Computed values

According to harmonic transition-state theory on rev-vdW-DF2, the CH3OH + Cl → CH3O + HCl reaction with all species adsorbed on Ru(0001) (remark: this method missed its lab check on barriers; only an estimate, as no saddle converged) has a log10 of the forward rate constant in s⁻¹ at 200 °C, per site at unit coverages of -0.6, a log10 of the forward rate constant in s⁻¹ at 300 °C, per site at unit coverages of 1.9, a log10 of the forward rate constant in s⁻¹ at 400 °C, per site at unit coverages of 3.6 and a log10 of the reverse reaction rate per site in s⁻¹ at unit coverages and 300 °C of 11.6.

At the HSE06 on r2SCAN geometries level, an O vacancy (charge +1; the missing O was bonded to 4 Zn; nearest metals Zn at 1.8 Å, Zn at 2.3 Å, Zn at 2.5 Å, Zn at 2.7 Å and Zn at 3.1 Å) in amorphous Ga-Zn mixed oxide with a molar Ga-to-Zn ratio of 1:5 (remark: not checked against measurements; a learned potential made the glass; it may ionize in a larger cell; this form is never the stable one in HSE06) shows a standard deviation of the complete electron paramagnetic resonance line shape from hyperfine coupling to indium, gallium and hydrogen nuclei of 4.1 mT, a second-moment width √M_2 of the full In, Ga and H ESR hyperfine envelope omitting the nucleus with the largest share of M_2 of 2.3 mT and a spin PR (fraction of the ~150-atom supercell) of 0.043.